{"compound": "Cd2TeO5", "space_group": "C2/c", "method": "r²SCAN", "Cd-site Vzz [×10²¹ V/m²]": 8.45, "asymmetry parameter η of the Cd EFG tensor": 0.84, "Te-site Vzz [×10²¹ V/m²]": 22.2, "asymmetry parameter η of the Te EFG tensor": 0.35}